r2SCAN+U gives MgNiF4 (space group Cmmm) a mean Bader charge on magnesium atoms of 1.80 e, a mean Bader charge on nickel atoms of 1.51 e and a mean Bader charge on fluorine atoms of -0.83 e. r2SCAN gives FeCo (space group Fd-3m) a mean Bader charge on iron atoms of 0.13 e and a mean Bader charge on cobalt atoms of -0.13 e. r2SCAN gives La2CoPd3As4 (space group P-4m2) a mean Bader charge on lanthanum atoms of 1.62 e, a mean Bader charge on cobalt atoms of 0.14 e, a mean Bader charge on palladium atoms of -0.48 e and a mean Bader charge on arsenic atoms of -0.48 e. r2SCAN+rVV10 predicts that PbGaBrCl₂ (space group P2₁/m) has a mean Bader charge on lead atoms of 1.29 e, a mean Bader charge on gallium atoms of 0.72 e, a mean Bader charge on bromine atoms of -0.63 e and a mean Bader charge on chlorine atoms of -0.69 e. r2SCAN gives CsCl-type PdZn a mean Bader charge on palladium atoms of -0.48 e and a mean Bader charge on zinc atoms of 0.48 e. r2SCAN gives ZnAlF₅ (space group Immm) a mean Bader charge on zinc atoms of 1.56 e, a mean Bader charge on aluminum atoms of 2.65 e and a mean Bader charge on fluorine atoms of -0.84 e. r2SCAN+rVV10 predicts that RbTlAl2Br8 (space group R-3) has a mean Bader charge on rubidium atoms of 0.88 e, a mean Bader charge on thallium atoms of 0.74 e, a mean Bader charge on aluminum atoms of 2.36 e and a mean Bader charge on bromine atoms of -0.79 e. r2SCAN gives CaScIn₄O₈ (space group R3m) a mean Bader charge on calcium atoms of 1.59 e, a mean Bader charge on scandium atoms of 2.11 e, a mean Bader charge on indium atoms of 1.79 e and a mean Bader charge on oxygen atoms of -1.36 e. r2SCAN+rVV10 gives C₁₈H₁₆O₆ (space group P1̄) a mean Bader charge on carbon atoms of 0.33 e, a mean Bader charge on hydrogen atoms of 0.07 e and a mean Bader charge on oxygen atoms of -1.17 e. r2SCAN+rVV10 gives InSb₂Te₄ (space group Cmcm) a mean Bader charge on indium atoms of 0.69 e, a mean Bader charge on antimony atoms of 0.59 e and a mean Bader charge on tellurium atoms of -0.47 e. r2SCAN gives berlinite (AlPO4) (space group P3121) a mean Bader charge on aluminum atoms of 2.60 e, a mean Bader charge on phosphorus atoms of 3.94 e and a mean Bader charge on oxygen atoms of -1.64 e. r2SCAN gives Ti2AuSn (space group I4/mmm) a mean Bader charge on titanium atoms of 1.13 e, a mean Bader charge on gold atoms of -1.70 e and a mean Bader charge on tin atoms of -0.55 e. r2SCAN gives CuCrHfSe4 (space group Imma) a mean Bader charge on copper atoms of 0.48 e, a mean Bader charge on chromium atoms of 1.27 e, a mean Bader charge on hafnium atoms of 2.10 e and a mean Bader charge on selenium atoms of -0.96 e. r2SCAN predicts that EuV₂PoO₈ (space group I4̄m2) has a mean Bader charge on europium atoms of 1.90 e, a mean Bader charge on vanadium atoms of 2.22 e, a mean Bader charge on polonium atoms of 2.57 e and a mean Bader charge on oxygen atoms of -1.11 e. r2SCAN gives Ni4Pt5 (space group P1) a mean Bader charge on nickel atoms of 0.37 e and a mean Bader charge on platinum atoms of -0.30 e. r2SCAN predicts that Zr₄PdZn (space group I422) has a mean Bader charge on zirconium atoms of 0.72 e, a mean Bader charge on palladium atoms of -1.68 e and a mean Bader charge on zinc atoms of -1.21 e. r2SCAN predicts that Sc₂RhGa₂ (space group C2/m) has a mean Bader charge on scandium atoms of 1.56 e, a mean Bader charge on rhodium atoms of -1.55 e and a mean Bader charge on gallium atoms of -0.79 e. r2SCAN predicts that K₃OsN₃ (space group Cmcm) has a mean Bader charge on potassium atoms of 0.82 e, a mean Bader charge on osmium atoms of 1.26 e and a mean Bader charge on nitrogen atoms of -1.23 e. r2SCAN gives La₂Y₂In (space group R3̄m) a mean Bader charge on lanthanum atoms of 0.81 e, a mean Bader charge on yttrium atoms of 0.22 e and a mean Bader charge on indium atoms of -2.05 e. r2SCAN gives MgRh₃In₂ (space group Cmmm) a mean Bader charge on magnesium atoms of 1.60 e, a mean Bader charge on rhodium atoms of -0.96 e and a mean Bader charge on indium atoms of 0.63 e. r2SCAN predicts that BaPd₃Ga (space group Cm) has a mean Bader charge on barium atoms of 1.24 e, a mean Bader charge on palladium atoms of -0.54 e and a mean Bader charge on gallium atoms of 0.39 e. r2SCAN gives double perovskite Ba₂LuTaO₆ a mean Bader charge on barium atoms of 1.58 e, a mean Bader charge on lutetium atoms of 2.18 e, a mean Bader charge on tantalum atoms of 3.00 e and a mean Bader charge on oxygen atoms of -1.39 e. r2SCAN+rVV10 predicts that C₁₀H₆Br₂O (space group P2₁2₁2₁) has a mean Bader charge on carbon atoms of 0.04 e, a mean Bader charge on hydrogen atoms of 0.16 e, a mean Bader charge on oxygen atoms of -1.20 e and a mean Bader charge on bromine atoms of -0.08 e. r2SCAN+rVV10 predicts that Ag₃TaTe₂Se₂ (space group Cmm2) has a mean Bader charge on silver atoms of 0.15 e, a mean Bader charge on tantalum atoms of 1.57 e, a mean Bader charge on tellurium atoms of -0.37 e and a mean Bader charge on selenium atoms of -0.65 e. r2SCAN+rVV10 gives ordered RbTe₀.₅S₁.₅ (space group P2₁/c) a mean Bader charge on rubidium atoms of 0.82 e, a mean Bader charge on tellurium atoms of 1.18 e and a mean Bader charge on sulfur atoms of -0.94 e. r2SCAN gives ordered Mg₀.₅Cd₀.₅Cr₂Se₄ (space group F4̄3m) a mean Bader charge on magnesium atoms of 1.65 e, a mean Bader charge on cadmium atoms of 0.81 e, a mean Bader charge on chromium atoms of 1.29 e and a mean Bader charge on selenium atoms of -0.95 e. r2SCAN predicts that Y₃RuRh (space group P2₁/c) has a mean Bader charge on yttrium atoms of 1.44 e, a mean Bader charge on ruthenium atoms of -2.15 e and a mean Bader charge on rhodium atoms of -2.16 e. r2SCAN predicts that Ga₂Al₂Sb₂O₉ (space group Pbam) has a mean Bader charge on gallium atoms of 1.99 e, a mean Bader charge on aluminum atoms of 2.59 e, a mean Bader charge on antimony atoms of 1.98 e and a mean Bader charge on oxygen atoms of -1.46 e. r2SCAN gives Hf₃Pt₄Bi₄ (space group I4̄2m) a mean Bader charge on hafnium atoms of 1.80 e, a mean Bader charge on platinum atoms of -1.48 e and a mean Bader charge on bismuth atoms of 0.13 e. r2SCAN+rVV10 gives Th₂IrBr₂ (space group R3̄m) a mean Bader charge on thorium atoms of 1.88 e, a mean Bader charge on iridium atoms of -2.33 e and a mean Bader charge on bromine atoms of -0.72 e. r2SCAN predicts that SrMg₁₁Pt (space group C2/m) has a mean Bader charge on strontium atoms of 1.26 e and a mean Bader charge on platinum atoms of -6.26 e. r2SCAN+U+rVV10 gives C₁₂H₁₈Co₃N₄O₁₈ (space group P1̄) a mean Bader charge on nitrogen atoms of -1.31 e, a mean Bader charge on hydrogen atoms of 0.59 e, a mean Bader charge on cobalt atoms of 1.46 e, a mean Bader charge on carbon atoms of 1.09 e and a mean Bader charge on oxygen atoms of -1.26 e.